| Formula | Symmetry | System | Functional | Remark | Result |
|---|---|---|---|---|---|
| PtAl3 | Cmcm | neutral Al vacancy (3-fold site), 32-atom cell | DFT (r2SCAN) | - | mean density of states in a window of roughly ±0.4 eV centred on E_F 0.302 states/eV per atom |
| palladium indium antimonide (Pd7InSb2) | I4/mmm | neutral vacancy on the Pd sublattice (8-fold site), 30-atom cell | DFT-PBEsol | - | mean density of states in a window of roughly ±0.4 eV centred on E_F 0.364 states/eV per atom |
| intermetallic Mg5Sc4 | I4/mmm | - | BEEF-vdW | doubtful: the average over energy may be far from the value at the Fermi level itself, and can even change the other way | mean density of states in a window of roughly ±0.4 eV centred on E_F 1.018 states/eV per atom |
| intermetallic CoCu5Sn6 | R-3 | - | DFT-PBEsol | - | mean density of states in a window of roughly ±0.4 eV centred on E_F 0.452 states/eV per atom; Hill shear modulus 41.53 GPa; Young's modulus E in the Hill approximation 109.5 GPa; C11 141.0 GPa; C12 93.61 GPa; C13 65.99 GPa |
| intermetallic TiTaAl4 | Cmcm | substitutional Ag on the Ti site, 1 in 6 | DFT-PBEsol | - | mean density of states in a window of roughly ±0.4 eV centred on E_F 0.436 states/eV per atom |
| Zr2CoAl8 | P4/mmm | - | hybrid DFT (HSE06) | - | mean density of states in a window of roughly ±0.4 eV centred on E_F 0.282 states/eV per atom |
| barium copper zinc oxide (Ba2CuZnO4) | P4/mmm | neutral H interstitial defect, 32-atom cell | r2SCAN+D3(BJ) | - | mean density of states in a window of roughly ±0.4 eV centred on E_F 0.126 states/eV per atom |
| intermetallic Co3Ni2Cu3 | R3m | substitutional Fe on the Co site (next to 9 Co and 3 Ni), 16.7% Fe | DFT-PBEsol | - | mean density of states in a window of roughly ±0.4 eV centred on E_F 1.018 states/eV per atom; spin polarization around the Fermi energy -40.18 %; total spin moment per cell 11.33 Bohr magnetons; largest atomic spin magnetic moment 2.362 Bohr magnetons |
| ordered Ta0.9375Nb0.0625 | Cmmm | substitutional Mo on the Ta site (site 2 of 7), 1 in 45 | optB88-vdW | - | mean density of states in a window of roughly ±0.4 eV centred on E_F 1.339 states/eV per atom |
| intermetallic V8CdIr7 | I4mm | middle pair | r2SCAN+SOC | - | mean density of states in a window of roughly ±0.4 eV centred on E_F 0.909 states/eV per atom |
| intermetallic Ta2TiW3Mo10 | Pmmm | - | MS1 | - | mean density of states in a window of roughly ±0.4 eV centred on E_F 0.484 states/eV per atom |
| Nb8Zn2C4AsP | Imm2 | - | DFT-PBEsol | - | mean density of states in a window of roughly ±0.4 eV centred on E_F 0.343 states/eV per atom; energy of mixing ΔE_mix (reference states: Nb4ZnC2P and Nb4ZnC2As, both in space group P-6m2) 3.879 meV/atom |
| L12 Fe3Ga | Pm-3m | Ca substituting for Ga, 1 in 8 | BEEF-vdW | - | mean density of states in a window of roughly ±0.4 eV centred on E_F 0.658 states/eV per atom; spin polarization around the Fermi energy -56.15 %; total spin moment per cell 56.48 Bohr magnetons; largest atomic spin magnetic moment 2.435 Bohr magnetons |
| Co3SiGe2 | P-3m1 | - | DFT-PBEsol | - | mean density of states in a window of roughly ±0.4 eV centred on E_F 0.707 states/eV per atom; spin polarization around the Fermi energy -38.99 %; ω_max(Γ) of the simulation cell 279.2 cm-1; largest atomic spin magnetic moment 0.627 Bohr magnetons; energy of mixing ΔE_mix (reference states: CoSi and CoGe, both in space group Pm-3m) 26.76 meV/atom |
| ordered HfTa0.25Nb0.75N2 | Pm | substitutional W on the Hf site (site 3 of 4), 1 in 8 | HISS | - | mean density of states in a window of roughly ±0.4 eV centred on E_F 0.171 states/eV per atom |
| YTaNbGe2 | F222 | - | DFT (r2SCAN) | - | mean density of states in a window of roughly ±0.4 eV centred on E_F 0.300 states/eV per atom; energy of mixing ΔE_mix (reference states: YTa2Ge2 and YNb2Ge2, both in space group I4/mmm) 0.634 meV/atom |
| Nb4MoCN4 | P3m1 | substitutional Hf on the Nb site (site 2 of 4), 1 in 16 | r2SCAN+SOC | - | mean density of states in a window of roughly ±0.4 eV centred on E_F 0.213 states/eV per atom |
| intermetallic Pd3Cu7 | P-1 | substitutional Zn on the Pd site (next to 12 Cu), 1 in 9 | r2SCAN+rVV10 | - | mean density of states in a window of roughly ±0.4 eV centred on E_F 0.310 states/eV per atom |
| Ag5Cu | P-3m1 | - | rev-vdW-DF2 | - | mean density of states in a window of roughly ±0.4 eV centred on E_F 0.255 states/eV per atom |
| Ta4NbV3W4Mo4 | Amm2 | - | TM | - | mean density of states in a window of roughly ±0.4 eV centred on E_F 0.803 states/eV per atom |
| barium palladium antimonide (BaPdSb2) | P21/m | - | MGGAC | - | mean density of states in a window of roughly ±0.4 eV centred on E_F 0.355 states/eV per atom |
| NbW3Se7Te | P3m1 | - | rVV10 | - | mean density of states in a window of roughly ±0.4 eV centred on E_F 0.305 states/eV per atom |
| intermetallic TaMnRuGa | F-43m | - | DFT-PBEsol | - | mean density of states in a window of roughly ±0.4 eV centred on E_F 0.845 states/eV per atom; spin polarization around the Fermi energy -60.27 %; largest atomic spin magnetic moment 0.909 Bohr magnetons |
| Pt5AlSn | P4/mmm | neutral Sn-on-Pt antisite (12-fold site), 28-atom cell | DFT (r2SCAN) | - | mean density of states in a window of roughly ±0.4 eV centred on E_F 0.246 states/eV per atom |
| intermetallic NbRuCo4 | F-43m | - | DFT-PBEsol | - | mean density of states in a window of roughly ±0.4 eV centred on E_F 1.327 states/eV per atom; spin polarization around the Fermi energy -37.56 %; largest atomic spin magnetic moment 1.406 Bohr magnetons |
| δ-WN | P-6m2 | substitutional Rh on the W site, 1 in 18 | vdW-DF3-opt1 | - | mean density of states in a window of roughly ±0.4 eV centred on E_F 0.448 states/eV per atom |
| strontium tantalum oxide (SrTa3O6) | R3m | substitutional Ba on the Sr site, 1 in 5 | DFT-PBEsol | - | mean density of states in a window of roughly ±0.4 eV centred on E_F 0.395 states/eV per atom |
| Sc3ZnO | Pm-3m | - | DFT-PBEsol | - | mean density of states in a window of roughly ±0.4 eV centred on E_F 0.490 states/eV per atom |
| barium zirconium chromium oxide (Ba2ZrCrO6) | Fm-3m | substitutional Mo on the Cr site, 1 in 4 | DFT-PBEsol | - | mean density of states in a window of roughly ±0.4 eV centred on E_F 0.244 states/eV per atom; spin polarization around the Fermi energy 74.35 %; total spin moment per cell 7.964 Bohr magnetons; largest atomic spin magnetic moment 2.113 Bohr magnetons |
| Mg4LaCu | P-62m | Sn substituting for Mg (next to 2 Cu, 2 La and 8 Mg), 1 in 24 | HSE03 | - | mean density of states in a window of roughly ±0.4 eV centred on E_F 0.479 states/eV per atom |
| Hf4RhZn | P4/mmm | Ti substituting for Hf (13-fold site), 1 in 16 | OFR2 | - | mean density of states in a window of roughly ±0.4 eV centred on E_F 0.660 states/eV per atom |
| tantalum molybdenum nitride (TaMoN) | P4/nmm | - | hybrid DFT (HSE06) | - | mean density of states in a window of roughly ±0.4 eV centred on E_F 0.212 states/eV per atom |